r2SCAN gives AlNbO4 (P21212) (+0.5% biaxial strain in the (100) plane) a calculated Eg (direct) of 3.031 eV.
HSE06 predicts that PtHfS3Te (P3m1, trigonal) (+4.5% axial strain along [0001] at fixed cross-section) has a calculated Eg (direct) of 1.420 eV and a 50th-percentile optical transition energy of 3.520 eV.